Computed values

Compound & Space group & Case & Functional & Partial atomic volume of a single added Cu atom [Å^3] & Cu-induced change in net cell magnetic moment (one atom added) [μ_B] \\
\hline
monoclinic ordered W0.5Mo0.5O3 & P2_1/c & Cu in an interstitial position & r2SCAN & -15.5 & 0.00 \\